DFT results

- Al₄Ag₃CuTa₄ [No. 10]: r2SCAN density 10.69 g/cm3, average nearest-neighbor distance ⟨d_NN⟩ 2.649 Å, lattice parameter a 5.119 Å, cell parameter along the b axis 5.188 Å, lattice constant c 7.130 Å, conventional-cell β 90.58 °
- BaCa2F6 [Immm]: r2SCAN density 3.956 g/cm3, average nearest-neighbor distance ⟨d_NN⟩ 2.404 Å, lattice parameter a 4.042 Å, cell parameter along the b axis 5.767 Å, lattice constant c 11.94 Å, mean distance d_avg of the 8 nearest atoms from the Ca site 2.409 Å
- SnBaO₃ [No. 12]: r2SCAN density 6.057 g/cm3, average nearest-neighbor distance ⟨d_NN⟩ 2.109 Å, lattice parameter a 14.21 Å, cell parameter along the b axis 3.372 Å, lattice constant c 7.313 Å, conventional-cell β 107.9 °; vs measured: SnBaO3 (Pm-3m): density 7.24 g/cm³
- InNaCs₂Cl₄ [No. 10]: r2SCAN density 3.279 g/cm3, average nearest-neighbor distance ⟨d_NN⟩ 3.113 Å, lattice parameter a 7.969 Å, cell parameter along the b axis 4.580 Å, lattice constant c 8.000 Å, conventional-cell β 108.9 °
- AlGaInBAs₃N [No. 1]: PBEsol density 5.339 g/cm3, average nearest-neighbor distance ⟨d_NN⟩ 1.969 Å, lattice parameter a 5.283 Å, cell parameter along the b axis 5.304 Å, lattice constant c 6.252 Å, mean nearest-neighbour distance of As 2.164 Å
- Zr₂HfSiO₈ [No. 121]: r2SCAN density 6.703 g/cm3, average nearest-neighbor distance ⟨d_NN⟩ 1.886 Å, lattice parameter a 4.956 Å, lattice constant c 10.43 Å, mean nearest-neighbour (NN) distance of zirconium for a coordination number of 4 2.030 Å, mean nearest-neighbour (NN) distance of hafnium for a coordination number of 4 2.135 Å
- Mo₂TiVTe₈ [No. 25]: r²SCAN+rVV10 density 6.987 g/cm3, average nearest-neighbor distance ⟨d_NN⟩ 2.721 Å, lattice parameter a 3.590 Å, cell parameter along the b axis 13.74 Å, lattice constant c 6.317 Å, mean distance d_avg of the 6 nearest atoms from the V site 2.710 Å
- Ni₃Sb [No. 194]: r2SCAN density 9.844 g/cm3, average nearest-neighbor distance ⟨d_NN⟩ 2.564 Å, lattice parameter a 5.231 Å, lattice constant c 4.240 Å, mean nearest-neighbour (NN) distance of antimony for a coordination number of 12 2.621 Å
- CaPb₄Te₅ [No. 139]: HSE06 density 7.300 g/cm3, average nearest-neighbor distance ⟨d_NN⟩ 3.231 Å, lattice parameter a 4.593 Å, lattice constant c 32.50 Å, mean distance d_avg of the 6 nearest atoms from the Pb site 3.252 Å
- In₂Ag₃Ni [No. 10]: r2SCAN density 9.655 g/cm3, average nearest-neighbor distance ⟨d_NN⟩ 2.747 Å, lattice parameter a 4.438 Å, cell parameter along the b axis 3.733 Å, lattice constant c 6.711 Å, conventional-cell β 108.8 °
- Ca₄SiGe [No. 166]: r2SCAN density 2.347 g/cm3, average nearest-neighbor distance ⟨d_NN⟩ 3.105 Å, lattice parameter a 5.074 Å, lattice constant c 24.85 Å, mean distance d_avg of the 4 nearest atoms from the Ca site 3.107 Å
- Ti2CoAl8 [P4/mmm]: r2SCAN density 3.673 g/cm3, average nearest-neighbor distance ⟨d_NN⟩ 2.612 Å, lattice parameter a 4.007 Å, lattice constant c 10.43 Å, mean distance d_avg of the 12 nearest atoms from the Ti site 2.812 Å
- Au₂PtY [No. 123]: r2SCAN density 14.81 g/cm3, average nearest-neighbor distance ⟨d_NN⟩ 2.941 Å, lattice parameter a 4.160 Å, lattice constant c 4.392 Å, mean distance d_avg of the 12 nearest atoms from the Pt site 2.997 Å
- Nb₄V [No. 12]: r2SCAN density 8.201 g/cm3, average nearest-neighbor distance ⟨d_NN⟩ 2.744 Å, lattice parameter a 13.36 Å, cell parameter along the b axis 4.577 Å, lattice constant c 2.825 Å, conventional-cell β 97.97 °
- Zn₄MgS₅ [No. 160]: r2SCAN density 3.675 g/cm3, average nearest-neighbor distance ⟨d_NN⟩ 2.341 Å, lattice parameter a 3.846 Å, lattice constant c 47.23 Å, mean distance d_avg of the 4 nearest atoms from the S site 2.357 Å
- VTaHf₂C₄ [No. 139]: r2SCAN density 11.69 g/cm3, average nearest-neighbor distance ⟨d_NN⟩ 2.237 Å, lattice parameter a 4.495 Å, lattice constant c 8.953 Å, mean distance d_avg of the 6 nearest atoms from the V site 2.247 Å
- SnHfS₂Te₂ [No. 156]: r²SCAN+D3(BJ) density 6.391 g/cm3, average nearest-neighbor distance ⟨d_NN⟩ 2.732 Å, lattice parameter a 3.803 Å, lattice constant c 12.79 Å, mean distance d_avg of the 6 nearest atoms from the Hf site 2.852 Å
- YInGe2O7 [C2]: r2SCAN density 5.187 g/cm3, average nearest-neighbor distance ⟨d_NN⟩ 1.828 Å, lattice parameter a 6.879 Å, cell parameter along the b axis 8.930 Å, lattice constant c 4.900 Å, conventional-cell β 101.4 °
- Ni₅SbTe₂ [No. 139]: r²SCAN+rVV10 density 8.236 g/cm3, average nearest-neighbor distance ⟨d_NN⟩ 2.506 Å, lattice parameter a 3.773 Å, lattice constant c 18.99 Å, mean distance d_avg of the 12 nearest atoms from the Sb site 2.601 Å
- WKCsO₂F₄ [No. 8]: r2SCAN density 4.753 g/cm3, average nearest-neighbor distance ⟨d_NN⟩ 2.101 Å, cell parameter along the b axis 5.965 Å, conventional-cell β 91.42 °, mean nearest-neighbour (NN) distance of potassium for a coordination number of 12 3.157 Å
- InTiSeS [No. 160]: r2SCAN density 5.124 g/cm3, average nearest-neighbor distance ⟨d_NN⟩ 2.681 Å, lattice parameter a 3.472 Å, lattice constant c 25.49 Å, mean distance d_avg of the 6 nearest atoms from the Ti site 2.498 Å
- LiTi₃ [No. 123]: r2SCAN density 3.422 g/cm3, average nearest-neighbor distance ⟨d_NN⟩ 2.793 Å, lattice parameter a 2.793 Å, lattice constant c 9.366 Å, mean distance d_avg of the 12 nearest atoms from the Li site 3.129 Å
- Sc₄Sb₃As [No. 221]: PBEsol density 5.496 g/cm3, average nearest-neighbor distance ⟨d_NN⟩ 2.861 Å, lattice parameter a 5.722 Å, mean nearest-neighbour (NN) distance of antimony for a coordination number of 6 2.861 Å, mean nearest-neighbour (NN) distance of arsenic for a coordination number of 6 2.861 Å
- Nb3V2Cr [Cmmm]: r2SCAN density 7.790 g/cm3, average nearest-neighbor distance ⟨d_NN⟩ 2.659 Å, lattice parameter a 4.288 Å, cell parameter along the b axis 13.69 Å, lattice constant c 3.141 Å, mean nearest-neighbour (NN) distance of vanadium for a coordination number of 8 2.727 Å
- Ga₂In₂Cd₄SrBa [No. 38]: r2SCAN density 6.609 g/cm3, average nearest-neighbor distance ⟨d_NN⟩ 2.905 Å, lattice parameter a 6.680 Å, cell parameter along the b axis 6.629 Å, lattice constant c 11.84 Å, mean distance d_avg of the 8 nearest atoms from the Cd site 3.090 Å
- Nb₂Zr [No. 63]: r2SCAN density 7.803 g/cm3, average nearest-neighbor distance ⟨d_NN⟩ 2.744 Å, lattice parameter a 3.406 Å, cell parameter along the b axis 13.84 Å, lattice constant c 5.002 Å, mean distance d_avg of the 14 nearest atoms from the Zr site 3.169 Å
- ZnPtNiMg [No. 216]: r2SCAN density 10.43 g/cm3, average nearest-neighbor distance ⟨d_NN⟩ 2.609 Å, lattice parameter a 6.024 Å, mean distance d_avg of the 8 nearest atoms from the Ni site 2.609 Å
- Rh₂YCa [No. 225]: r2SCAN density 7.090 g/cm3, average nearest-neighbor distance ⟨d_NN⟩ 2.942 Å, lattice parameter a 6.794 Å, mean distance d_avg of the 8 nearest atoms from the Rh site 2.942 Å
- HfCu₂Na₂Te₄ [No. 12]: r2SCAN density 6.182 g/cm3, average nearest-neighbor distance ⟨d_NN⟩ 2.781 Å, lattice parameter a 15.33 Å, cell parameter along the b axis 4.119 Å, lattice constant c 7.994 Å, conventional-cell β 113.4 °
- TaW2S2Se4 [P3m1]: r²SCAN+rVV10 density 8.428 g/cm3, average nearest-neighbor distance ⟨d_NN⟩ 2.503 Å, lattice parameter a 3.347 Å, lattice constant c 18.86 Å, mean distance d_avg of the 6 nearest atoms from the W site 2.518 Å
- Ga₃As₂Sb [No. 156]: r2SCAN density 5.362 g/cm3, average nearest-neighbor distance ⟨d_NN⟩ 2.484 Å, lattice parameter a 4.124 Å, mean distance d_avg of the 4 nearest atoms from the Ga site 2.527 Å
- SrMgTaPt2 [I-4m2]: r2SCAN density 10.52 g/cm3, average nearest-neighbor distance ⟨d_NN⟩ 2.779 Å, lattice parameter a 4.414 Å, lattice constant c 11.07 Å, mean distance d_avg of the 4 nearest atoms from the Ta site 2.624 Å